DFT results

1. L12 Cu3Pt, -1.2% (001) biaxial strain: SevenNet-0 (machine-learned potential) energy relative to the unstrained cell 1.995 meV/atom, mean in-plane stress, positive in tension -2.142 GPa
2. AlN (P42/mnm, #136), under uniaxial strain of +1.5% in the [110] direction: PET-MAD-S 1.6 (machine-learned potential) energy relative to the unstrained cell 2.196 meV/atom, uniaxial stress, positive in tension 4.379 GPa
3. SrCaO2 (I41/amd), -3% uniaxial strain along [110]: r2SCAN energy relative to the unstrained cell 7.330 meV/atom, uniaxial stress, positive in tension -5.087 GPa
4. Al3AsSb2 (I-4m2), +3% uniaxial strain along [001], other dimensions held: PET-OMat-S+D3(BJ) (machine-learned potential) energy relative to the unstrained cell 6.295 meV/atom, uniaxial stress, positive in tension 2.498 GPa
5. GaHf2C (R-3m, #166), under uniaxial strain of -0.75% in the [11-20] direction: SevenNet-l3i5 (machine-learned potential) energy relative to the unstrained cell 0.442 meV/atom, uniaxial stress, positive in tension -1.159 GPa
6. Y2ScInN4 (P4mm), +2% biaxial strain in the (001) plane, other dimensions held: PET-MAD-S 1.6 (machine-learned potential) energy relative to the unstrained cell 12.05 meV/atom, mean in-plane stress, positive in tension 6.792 GPa
7. InScN2 (R-3m, #166), +2.4% (0001) biaxial strain: LDA energy relative to the unstrained cell 18.34 meV/atom, mean in-plane stress, positive in tension 10.13 GPa
8. Nb5TaS6 (P-31m, #162), +2% (0001) biaxial strain: HSE06 (remark: doubtful) energy relative to the unstrained cell 11.73 meV/atom
9. Sc2Se3 (Immm, #71), +1% axial strain along [010] at fixed cross-section: r2SCAN energy relative to the unstrained cell 1.007 meV/atom, uniaxial stress, positive in tension 1.413 GPa
10. GaSnAgF6 (P3, #143), -1.5% (0001) biaxial strain: PBEsol+D3(BJ) (remark: doubtful: this method may have relaxed the cell to another structure than the given one) energy relative to the unstrained cell 1.809 meV/atom, mean in-plane stress, positive in tension -1.609 GPa
11. Zn3CdSe4 (P-4m2, #115), +0.75% (110) biaxial strain: PBEsol+U energy relative to the unstrained cell 0.556 meV/atom, mean in-plane stress, positive in tension 0.515 GPa
12. ZnHg2CdTe4 (P-4m2, #115), under biaxial strain of +2% in the (110) plane, other dimensions fixed: Stillinger-Weber (force field) energy relative to the unstrained cell 7.684 meV/atom, mean in-plane stress, positive in tension 1.846 GPa
13. AlTlLi2Se4 (I-4, #82), -3% (001) biaxial strain: PBEsol+D3(BJ) energy relative to the unstrained cell 4.739 meV/atom, mean in-plane stress, positive in tension -1.108 GPa
14. PdYP (P63/mmc, #194), +1% (0001) biaxial strain: HISS energy relative to the unstrained cell 3.809 meV/atom, mean in-plane stress, positive in tension 3.187 GPa
15. AgCs2Cl7 (I4/mmm, #139), under uniaxial strain of +1.6% in the [001] direction: PBEsol energy relative to the unstrained cell 0.794 meV/atom, uniaxial stress, positive in tension 0.516 GPa
16. InLaSi2 (P-3m1, #164), -4.5% (11-20) biaxial strain: PET-OMAD-S (machine-learned potential) energy relative to the unstrained cell 31.33 meV/atom, mean in-plane stress, positive in tension -5.447 GPa